* Cu [Fm-3m], P-P pair (P on Cu's site), 108-site supercell: RPBE on rescaled r2SCAN geometries (remark: the same calculation in r2SCAN missed its lab check on indium's pairs in Cu and Ag; the two sharing one site, which wasn't tried, may be lower) binding energy Eb in the most energetically favorable arrangement identified (positive values indicate attraction) 0.040 eV